Simulation summary

At the r2SCAN level, Cu₄NiY [P6̄m2] (spin-orbit: if heavy) shows an electrical resistivity due to phonon scattering at room temperature along the least resistive direction of 8.99 micro-ohm cm, a resistivity anisotropy ρ_max/ρ_min of 1.98, a ρ_ph(77 K) from Ziman's formula (r2SCAN, with any SOC correction) of 2.16 micro-ohm cm, a temperature coefficient of the phonon-limited resistivity at room temperature (r2SCAN, with any spin-orbit correction) of 0.360 % per K, an electron transport relaxation time τ_tr at room temperature (Drude model, r2SCAN, incl. any SOC correction) of 16.6 fs and a Drude plasma frequency from r2SCAN, SOC-corrected where applicable of 4.68 eV. At the r2SCAN level, AlGa₂Ni₃ [P3̄m1] shows an electrical resistivity due to phonon scattering at room temperature along the least resistive direction of 8.73 micro-ohm cm. According to PBEsol, Be₅Ti₄Si₃ [P2/m] has an electrical resistivity due to phonon scattering at room temperature along the least resistive direction of 16.00 micro-ohm cm, a resistivity anisotropy ρ_max/ρ_min of 1.84, a phonon-limited electrical resistivity at 77 K from the Ziman formula of 1.04 micro-ohm cm, a phonon-limited TCR at room temperature of 0.448 % per K, an electron momentum relaxation time at room temperature (Drude model) of 34.7 fs and a plasma frequency (PBEsol) of 2.63 eV. According to PBEsol, PtPd₃Fe₄ [P4/mmm] has an electrical resistivity due to phonon scattering at room temperature along the least resistive direction of 3.14 micro-ohm cm, a mean spin polarisation of the phonon-limited current of 86 %, a magnitude of the mean phonon-limited current spin polarization of 86 % and a highest spin polarisation of the phonon-limited conductivity along any direction of 88 %. According to r2SCAN, La₂Li₂Se₃ [R3̄m] (spin-orbit: if heavy) has an electrical resistivity due to phonon scattering at room temperature along the least resistive direction of 40.89 micro-ohm cm, a resistivity anisotropy ρ_max/ρ_min of 356.83, a ρ_ph(77 K) from Ziman's formula (r2SCAN, with any SOC correction) of 12.30 micro-ohm cm, a temperature coefficient of the phonon-limited resistivity at room temperature (r2SCAN, with any spin-orbit correction) of 0.347 % per K, an electron transport relaxation time τ_tr at room temperature (Drude model, r2SCAN, incl. any SOC correction) of 11.6 fs and a Drude plasma frequency from r2SCAN, SOC-corrected where applicable of 2.62 eV. At the PBEsol level, Fe₃V [Fm3̄m] shows an electrical resistivity due to phonon scattering at room temperature along the least resistive direction of 17.45 micro-ohm cm, a mean spin polarisation of the phonon-limited current of 23 %, a magnitude of the mean phonon-limited current spin polarization of 23 % and a highest spin polarisation of the phonon-limited conductivity along any direction of 23 %. According to PBEsol, Fe2NiH [P-3m1] has an electrical resistivity due to phonon scattering at room temperature along the least resistive direction of 4.91 micro-ohm cm, a mean spin polarisation of the phonon-limited current of 93 %, a magnitude of the mean phonon-limited current spin polarization of 93 % and a highest spin polarisation of the phonon-limited conductivity along any direction of 95 %. At the PBEsol level, TiScB₄ [P6/mmm] shows an electrical resistivity due to phonon scattering at room temperature along the least resistive direction of 6.12 micro-ohm cm, a resistivity anisotropy ρ_max/ρ_min of 1.22, a phonon-limited electrical resistivity at 77 K from the Ziman formula of 0.14 micro-ohm cm, a phonon-limited TCR at room temperature of 0.564 % per K, an electron momentum relaxation time at room temperature (Drude model) of 26.6 fs and a plasma frequency (PBEsol) of 5.31 eV. According to PBEsol, Ni₄MnGd [F4̄3m] has an electrical resistivity due to phonon scattering at room temperature along the least resistive direction of 25.26 micro-ohm cm, a mean spin polarisation of the phonon-limited current of -51 %, a magnitude of the mean phonon-limited current spin polarization of 51 % and a highest spin polarisation of the phonon-limited conductivity along any direction of 51 %. At the r2SCAN level, AlZnCu₂ [P4/mmm] shows an electrical resistivity due to phonon scattering at room temperature along the least resistive direction of 4.91 micro-ohm cm, a resistivity anisotropy ρ_max/ρ_min of 1.07, a ρ_ph(77 K) from Ziman's formula with r2SCAN of 0.88 micro-ohm cm, a r2SCAN relative temperature coefficient of the electron-phonon resistivity, d(ln ρ)/dT, at room temperature of 0.362 % per K, a r2SCAN Drude scattering time τ at room temperature of 14.7 fs and a r2SCAN plasma frequency of 8.04 eV. According to PBEsol, orthorhombic nickel germanide has an electrical resistivity due to phonon scattering at room temperature along the least resistive direction of 9.07 micro-ohm cm, a resistivity anisotropy ρ_max/ρ_min of 1.23, a phonon-limited electrical resistivity at 77 K from the Ziman formula of 1.50 micro-ohm cm, a phonon-limited TCR at room temperature of 0.366 % per K, an electron momentum relaxation time at room temperature (Drude model) of 18.9 fs and a plasma frequency (PBEsol) of 5.02 eV. At the PBEsol level, MnFe2Co3 [P-3m1] shows an electrical resistivity due to phonon scattering at room temperature along the least resistive direction of 3.57 micro-ohm cm, a mean spin polarisation of the phonon-limited current of 75 %, a magnitude of the mean phonon-limited current spin polarization of 75 % and a highest spin polarisation of the phonon-limited conductivity along any direction of 82 %. At the r2SCAN level, Cd₆Pt₆Rb [Immm] shows an electrical resistivity due to phonon scattering at room temperature along the least resistive direction of 14.49 micro-ohm cm. According to PBEsol, CoFeMnNb [F4̄3m] has an electrical resistivity due to phonon scattering at room temperature along the least resistive direction of 15.32 micro-ohm cm, a mean spin polarisation of the phonon-limited current of -14 %, a magnitude of the mean phonon-limited current spin polarization of 14 % and a highest spin polarisation of the phonon-limited conductivity along any direction of 14 %. According to r2SCAN, Sc4AsSe3 [P63/mmc] (spin-orbit: if heavy) has an electrical resistivity due to phonon scattering at room temperature along the least resistive direction of 24.25 micro-ohm cm, a resistivity anisotropy ρ_max/ρ_min of 2.96, a ρ_ph(77 K) from Ziman's formula (r2SCAN, with any SOC correction) of 3.96 micro-ohm cm, a temperature coefficient of the phonon-limited resistivity at room temperature (r2SCAN, with any spin-orbit correction) of 0.374 % per K, an electron transport relaxation time τ_tr at room temperature (Drude model, r2SCAN, incl. any SOC correction) of 16.6 fs and a Drude plasma frequency from r2SCAN, SOC-corrected where applicable of 3.08 eV. According to r2SCAN, Al₅Au₃Sc₂ [Cmc2₁] has an electrical resistivity due to phonon scattering at room temperature along the least resistive direction of 13.03 micro-ohm cm. According to r2SCAN, Ni₃GeTe₂ [P6₃/mmc] has an electrical resistivity due to phonon scattering at room temperature along the least resistive direction of 22.81 micro-ohm cm, a resistivity anisotropy ρ_max/ρ_min of 6.83, a ρ_ph(77 K) from Ziman's formula with r2SCAN of 5.91 micro-ohm cm, a r2SCAN relative temperature coefficient of the electron-phonon resistivity, d(ln ρ)/dT, at room temperature of 0.353 % per K, a r2SCAN Drude scattering time τ at room temperature of 10.6 fs and a r2SCAN plasma frequency of 3.81 eV. At the r2SCAN level, BiY₂O [P4/nmm] shows an electrical resistivity due to phonon scattering at room temperature along the least resistive direction of 31.52 micro-ohm cm, a resistivity anisotropy ρ_max/ρ_min of 17.20, a ρ_ph(77 K) from Ziman's formula with r2SCAN of 7.76 micro-ohm cm, a r2SCAN relative temperature coefficient of the electron-phonon resistivity, d(ln ρ)/dT, at room temperature of 0.367 % per K, a r2SCAN Drude scattering time τ at room temperature of 8.8 fs and a r2SCAN plasma frequency of 3.48 eV. At the PBEsol level, Co₈Mn₃ScSi₄ [Pm3̄m] shows an electrical resistivity due to phonon scattering at room temperature along the least resistive direction of 23.16 micro-ohm cm, a mean spin polarisation of the phonon-limited current of 100 %, a magnitude of the mean phonon-limited current spin polarization of 100 % and a highest spin polarisation of the phonon-limited conductivity along any direction of 100 %. According to PBEsol, FeCo2 [I4/mmm] has an electrical resistivity due to phonon scattering at room temperature along the least resistive direction of 2.53 micro-ohm cm, a mean spin polarisation of the phonon-limited current of 91 %, a magnitude of the mean phonon-limited current spin polarization of 91 % and a highest spin polarisation of the phonon-limited conductivity along any direction of 93 %. According to PBEsol, tetragonal diiron boride has an electrical resistivity due to phonon scattering at room temperature along the least resistive direction of 10.10 micro-ohm cm, a mean spin polarisation of the phonon-limited current of 48 %, a magnitude of the mean phonon-limited current spin polarization of 48 % and a highest spin polarisation of the phonon-limited conductivity along any direction of 54 %. At the PBEsol level, Sn₅Sb₆ [R3̄m] shows an electrical resistivity due to phonon scattering at room temperature along the least resistive direction of 15.08 micro-ohm cm, a resistivity anisotropy ρ_max/ρ_min of 1.49, a phonon-limited electrical resistivity at 77 K from the Ziman formula of 3.48 micro-ohm cm, a phonon-limited TCR at room temperature of 0.345 % per K, an electron momentum relaxation time at room temperature (Drude model) of 7.9 fs and a plasma frequency (PBEsol) of 6.05 eV. At the r2SCAN level, ZnPtSc [Cmcm] shows an electrical resistivity due to phonon scattering at room temperature along the least resistive direction of 9.09 micro-ohm cm, a resistivity anisotropy ρ_max/ρ_min of 2.66, a ρ_ph(77 K) from Ziman's formula with r2SCAN of 2.47 micro-ohm cm, a r2SCAN relative temperature coefficient of the electron-phonon resistivity, d(ln ρ)/dT, at room temperature of 0.359 % per K, a r2SCAN Drude scattering time τ at room temperature of 13.6 fs and a r2SCAN plasma frequency of 4.96 eV. At the PBEsol level, Cu₂YCa₂Si₂S [R3̄m] shows an electrical resistivity due to phonon scattering at room temperature along the least resistive direction of 14.37 micro-ohm cm, a resistivity anisotropy ρ_max/ρ_min of 389.47, a phonon-limited electrical resistivity at 77 K from the Ziman formula of 2.83 micro-ohm cm, a phonon-limited TCR at room temperature of 0.385 % per K, an electron momentum relaxation time at room temperature (Drude model) of 21.8 fs and a plasma frequency (PBEsol) of 3.23 eV.